A substitutional N impurity at the O site (N_O) (4-fold site) in PtAgBi2O6 (R3) (1-in-18 replacement) was studied in DFT-HSE06 (remark: doubtful: the average over energy may be far from the value at the Fermi level itself, and can even change the other way), where its density of electronic states g(E) within roughly 0.4 eV on either side of the Fermi level equals 0.169 states/eV per atom. Within DFT-r2SCAN, ZnCd3Sn4As6Sb2 (P1) is found to have an enthalpy of formation of -0.17 eV/atom.